Computed values

rev-vdW-DF2 predicts that BH₃(ads) on Ru(10-15) (remark: this method missed its lab check) has an adsorption energy ΔE_ads (exothermic negative) of -2.91 eV.
r2SCAN+rVV10 predicts that H/α-Al₂O₃(0001) (bare surface) (areal density of adsorbates: 0.73 nm⁻²) (remark: not checked against measurements) has an adsorbate binding energy Eb (more negative = stronger binding) of -1.20 eV and an adsorption energy E_ads, with ½ E(H₂) as the adsorbate reference of 1.13 eV.
ωB97M-V//r2SCAN+rVV10 gives NH₃ on an a-SiO₂ surface with an OH density of 4.1 nm⁻² (non-dissociative adsorption, θ = 0.69 nm⁻²) (remark: the same calculation in r2SCAN+rVV10 missed its lab check; one small patch, and a learned potential made the glass; the surface is metastable, as it has a lower form) an adsorbate binding energy Eb (more negative = stronger binding) of -0.81 eV.
rev-vdW-DF2 predicts that Ir(EtCp)(chd) adsorbed on Ir(211) precovered with 7.7 O per nm² (1.82 nm² cell, chd: 1,3-cyclohexadiene) (remark: this method missed its lab check on clean surfaces) has an adsorption energy ΔE_ads (exothermic negative) of -1.94 eV.
ωB97M-V//r2SCAN+rVV10 gives the SiH₄/β-Si₃N₄(0001) adsorption system, bare surface (non-dissociative adsorption, θ = 0.67 nm⁻²) (remark: not checked against measurements; the surface is metastable, as it has a lower form; at best metastable, as a reacted form is lower in r2SCAN+rVV10) an adsorbate binding energy Eb (more negative = stronger binding) of -0.97 eV.
RPA@PBEsol//r2SCAN+rVV10 predicts that H₂S adsorbed at the bare (110) facet of GaAs (non-dissociative adsorption, θ = 0.74 nm⁻²) (remark: this method missed its lab check) has an adsorbate binding energy Eb (more negative = stronger binding) of -0.64 eV.
rev-vdW-DF2 predicts that atomic I adsorbed on Si/Ti-terminated Ti5Si3(0001) (remark: this method missed its lab check; the program warned about an electronic state) has an adsorption energy ΔE_ads (exothermic negative) of -4.08 eV and a formation energy w.r.t. HI(g) + H₂(g) of -2.96 eV.
rev-vdW-DF2 gives Al(NMe2)3 adsorbed on bare RuAl(110) (non-dissociative adsorption, θ = 1.00 nm⁻²) (remark: the same calculation in r2SCAN+rVV10 missed its lab check; counts from the monomer, though the vapour can be largely dimers) an adsorbate binding energy Eb (more negative = stronger binding) of -2.94 eV.
RPBE-D3//r2SCAN+rVV10 predicts that SiMe3Cl adsorbed on bare rutile SnO2(110) (coverage 0.78 per nm², intact) (remark: not checked against measurements; depends on the slab's thickness; at best metastable, as a reacted form is lower in r2SCAN+rVV10) has an adsorbate binding energy Eb (more negative = stronger binding) of -0.92 eV.
rev-vdW-DF2 predicts that SiH2I2 adsorbed on TiN(111), with a full layer of O in the places of the next N, and H on one O in three (coverage 1.08 per nm², intact) (remark: not checked against measurements; an idealized termination) has an adsorbate binding energy Eb (more negative = stronger binding) of -0.55 eV.
HSE06-D3//r2SCAN+rVV10 predicts that N₂ adsorbate on an unpassivated Si₀.₅Ge₀.₅(100) substrate, p(2×2) buckled-dimer reconstruction (non-dissociative adsorption, θ = 0.82 nm⁻²) (remark: the same calculation in r2SCAN+rVV10 missed its lab check; one random arrangement of the alloy) has an adsorbate binding energy Eb (more negative = stronger binding) of -0.12 eV.
rev-vdW-DF2 gives Mo(N(CH3)2)4 adsorbed on Mo(110) precovered with 14.3 Si per nm² (A = 1.75 nm²) (remark: this method missed its lab check on clean surfaces; includes a transfer of charge that depends on the cell, and is probably overstated) an adsorption energy ΔE_ads (exothermic negative) of -1.37 eV.
r2SCAN+rVV10 predicts that Ta(NMe2)5 adsorbed on bare cubic TaN(100), distorted (non-dissociative adsorption, θ = 0.65 nm⁻²) (remark: this method missed its lab check; partly dissociated, with a bond stretched by over 18%; the thin slab distorts; the surface is metastable, as it has a lower form) has an adsorbate binding energy Eb (more negative = stronger binding) of -2.96 eV.
r2SCAN+rVV10 predicts that WCl₅ on suspended monolayer hexagonal BN (non-dissociative adsorption, θ = 0.74 nm⁻²) (remark: not checked against measurements) has an adsorbate binding energy Eb (more negative = stronger binding) of -0.45 eV.
rev-vdW-DF2//r2SCAN+rVV10 gives the GeH₄/wurtzite ZnO(10-10) adsorption system, fluorinated surface with 11.9 fluorine atoms/nm² (non-dissociative adsorption, θ = 0.75 nm⁻²) (remark: not checked against measurements; the surface is metastable, as it has a lower form) an adsorbate binding energy Eb (more negative = stronger binding) of -0.24 eV.
optB88-vdW//rev-vdW-DF2 gives the cyclo[CH₂CH₂CH₂CH₂CH₂] ring on the Ru/Si termination of CsCl-type RuSi(110) (remark: the same calculation in rev-vdW-DF2 missed its lab check) an adsorption energy ΔE_ads (exothermic negative) of -0.62 eV and a formation energy w.r.t. CH₄(g) + H₂(g) of 2.86 eV.